## RbAgBiF<sub>5</sub> [C2/c, #15]
r2SCAN shifted to the HSE06 gap results
direct absorption onset at α = 1 μm⁻¹: 4.83 eV
theoretical optical absorption onset relative to E<sub>g</sub>: 0.27 eV
direct absorption onset at α = 10 μm⁻¹: 5.28 eV
optical absorption coefficient for vertical transitions at a wavelength of 589 nm: 0.00 per μm
ideal solar cell efficiency η (thickness L = 0.5 μm, direct absorption): 0.0 %